DFT results

Calculations on the Ti_Al defect in Ga3AlP4 [P-43m] (an ordered alloy) with r2SCAN with HSE06 band edges (remark: this method missed its lab check) yield a most positive thermodynamically stable charge state of 1 e and a minimum stable charge state of -1 e. Calculations on interstitial Ru in GeAsSe [Pnna] with DD-RSH-CAM (remark: a lower state may be missing; a further charge may be stable; this method missed its lab check) yield a most positive thermodynamically stable charge state of 2 e. Calculations on As on Te's site in rhombohedral Bi2Te3 [R-3m] (on the 6c site with 3 Bi + 2 Te neighbours at a mean 3.36 Å) with HSE06 (remark: a charge may not be stable; a further charge may be stable; this method missed its lab check) yield a most positive thermodynamically stable charge state of 1 e. Calculations on Sc on Y's site in YAG (Y3Al5O12) [Ia-3d] with DD-RSH-CAM (remark: the carriers may be the host's own; a charge may not be stable; a further charge may be stable) yield a most positive thermodynamically stable charge state of 2 e and a minimum stable charge state of -1 e. Calculations on Sr on Hf's site in HfZrO4 [Cmmm] with r2SCAN with HSE06 band edges (remark: a further charge may be stable) yield a most positive thermodynamically stable charge state of 0.00 e and a minimum stable charge state of -2 e. Calculations on the Ir_Y defect in trigonal yttrium oxyfluoride with DD-RSH-CAM (remark: the carriers may be the host's own; a charge may not be stable; a further charge may be stable) yield a most positive thermodynamically stable charge state of 4 e. With HSE06, we obtain for the Pt_i defect in MgZn7Se8 [F-43m] (an ordered alloy) (remark: a lower state may be missing; a charge may not be stable; this method missed its lab check) a most positive thermodynamically stable charge state of 2 e. With DD-RSH-CAM, we obtain for interstitial N in BiSbTe3 [P2/m] (an ordered alloy) (remark: a lower state may be missing; a further charge may be stable; this method missed its lab check) a most positive thermodynamically stable charge state of 0.00 e and a minimum stable charge state of -1 e. With HSE06, we obtain for the Ti_i defect in zincblende cadmium telluride (remark: a lower state may be missing; a charge may not be stable; a further charge may be stable; this method missed its lab check) a most positive thermodynamically stable charge state of 3 e. Calculations on the Cr_i defect in Al4Sb3As [P-43m] (an ordered alloy) with DD-RSH-CAM (remark: a lower state may be missing; a charge may not be stable; a further charge may be stable; this method missed its lab check) yield a most positive thermodynamically stable charge state of 2 e. With HSE06, we obtain for interstitial Pd in ScAl7N8 [Cm] (an ordered alloy) (remark: a lower state may be missing; the carriers may be the host's own; a charge may not be stable; a further charge may be stable; this method missed its lab check) a most positive thermodynamically stable charge state of 4 e. With r2SCAN with HSE06 band edges, we obtain for the Cl_i defect in GaAl3P4 [P-43m] (an ordered alloy) (remark: a lower state may be missing) a most positive thermodynamically stable charge state of 1 e and a minimum stable charge state of -1 e. With r2SCAN with HSE06 band edges, we obtain for the W_La defect in rhombohedral LAO a most positive thermodynamically stable charge state of 3 e. With DD-RSH-CAM, we obtain for the Br_Sb defect in cubic gallium antimonide (remark: a further charge may be stable) a most positive thermodynamically stable charge state of 2 e and a minimum stable charge state of 0.00 e. With r2SCAN+rVV10 with HSE06 band edges, we obtain for the W_Sb defect in orthorhombic antimony sulfide (on the 4c site with 5 S neighbours at a mean 2.70 Å) a most positive thermodynamically stable charge state of 3 e. Calculations on the Ir_Mo defect in rhombohedral molybdenum disulphide with HSE06 yield a most positive thermodynamically stable charge state of 1 e.